Computed values

| formula | symmetry | system | functional | result |
|---|---|---|---|---|
| Hf3N5V2 | No. 166 | uniaxial strain ∥ [0001]: +3% | GGA-PBE | atomic volume 10.7 Å³/atom |
| Al2CoMn | No. 123 | +2.4% (110) biaxial strain | GGA-PBEsol | a-axis lattice constant 4.079 Å; c lattice constant 2.903 Å; ρ_calc 5.776 g cm⁻³; mean nearest-neighbour distance 2.503 Å; smallest first-neighbour distance of aluminum 2.503 Å; longest Al–neighbour distance in the first coordination sphere 2.503 Å |
| ZrSnS4 | P-4m2 | - | GGA-PBE | C11 84.27 GPa; C12 109.5 GPa; C13 38.68 GPa; C33 78.36 GPa; C44 -31.33 GPa |
| FePd9 | No. 187 | constrained to the FeCo9 lattice | GGA-PBE | mean nearest-neighbour distance 2.448 Å; mean distance between the palladium site and the 12 closest atoms 2.496 Å |